Q: What does rev-vdW-DF2 give for the reaction C2H2* + O* → CHC* + OH* on Rh(111) (remark: this method missed its lab check)?
A: The activation barrier from the separately adsorbed reactants is 1.75 eV.

Task: estimate the optB88-vdW//rev-vdW-DF2 result for the step in which adsorbed CH₃C(CH)O and adsorbed O react to give adsorbed CH₃C(C)O and adsorbed OH on Mo(110) (remark: the same calculation in rev-vdW-DF2 missed its lab check).
Answer: activation barrier from the separately adsorbed reactants 1.32 eV

Q: What does optB88-vdW//rev-vdW-DF2 give for the surface step AlH₃F* + TaF₄* → TaHF₄* + AlH₂F* on the aluminum-terminated (110) face of Al₃Ta (remark: the same calculation in rev-vdW-DF2 missed its lab check; the saddle is mainly another motion than the bond's breaking)?
A: The activation barrier from the separately adsorbed reactants is 0.32 eV.

Q: What does optB88-vdW//rev-vdW-DF2 give for the surface step Al(CH₃)₂Cl₂* + Ti(CH₃)Cl₂* → Ti(CH₃)₂Cl₂* + Al(CH₃)Cl₂* on the aluminum-terminated (110) face of Al₃Ti (remark: the same calculation in rev-vdW-DF2 missed its lab check; close to its periodic image, so may depend on the cell's size; only an estimate, as no saddle converged)?
A: The activation barrier from the separately adsorbed reactants is 0.73 eV.

Q: What does r2SCAN+rVV10//rev-vdW-DF2 give for the reaction Ru(Me-amd)2* + O* → Ru(CH3NC(CH3)NCH2)(Me-amd)* + OH* on Ru(10-11) (Me-amd: N,N'-dimethylacetamidinate) (remark: the same calculation in rev-vdW-DF2 missed its lab check)?
A: The activation barrier from the separately adsorbed reactants is 1.24 eV.

Task: estimate the optB88-vdW//rev-vdW-DF2 result for the elementary step cyclo[C(CHCH₃)CHCHCHCH]* + O* -> cyclo[C(CHCH₂)CHCHCHCH]* + OH* on the Ir(211) surface (remark: the same calculation in rev-vdW-DF2 missed its lab check).
Answer: activation barrier from the separately adsorbed reactants 1.32 eV

Q: What does r2SCAN+rVV10//rev-vdW-DF2 give for the reaction SiCH3* + H* → CH4* + Si* on Si-terminated C49-TiSi2(021) (axes a < c < b) (remark: the same calculation in rev-vdW-DF2 missed its lab check)?
A: The activation barrier from the separately adsorbed reactants is 2.25 eV.

Q: What does optB88-vdW//rev-vdW-DF2 give for the surface reaction NbCl* + H* → Nb* + HCl* on the Si-terminated NbSi₂(101̄2) surface (remark: the same calculation in rev-vdW-DF2 missed its lab check)?
A: The activation barrier from the separately adsorbed reactants is 2.84 eV.

Q: What does optB88-vdW//rev-vdW-DF2 give for the formation of Al(N(CH₃)₂)3Cl* and Cu* from Al(N(CH₃)₂)3* and CuCl* on the Al-terminated (001) facet of θ-phase CuAl₂ (remark: the same calculation in rev-vdW-DF2 missed its lab check; the surface itself rearranges)?
A: The activation barrier from the separately adsorbed reactants is 0.77 eV.

Q: What does rev-vdW-DF2 give for the conversion of adsorbed Si₂H₆ and adsorbed chlorine into adsorbed SiH₃SiH₂ and adsorbed HCl on Co/Si-terminated CoSi(100) (remark: this method missed its lab check)?
A: The activation barrier from the separately adsorbed reactants is 0.78 eV.

Q: What does RPBE//rev-vdW-DF2 give for the reaction WOCl4* + BH2* → WOCl3* + BH2Cl* on W(110) (remark: only an estimate, as no saddle converged; further bonds break past the saddle)?
A: The activation barrier from the separately adsorbed reactants is 0.16 eV.

Q: What does r2SCAN+rVV10//rev-vdW-DF2 give for the reaction SiCH3* + H* → CH4* + Si* on Ni(111) (remark: the same calculation in rev-vdW-DF2 missed its lab check)?
A: The activation barrier from the separately adsorbed reactants is 2.33 eV.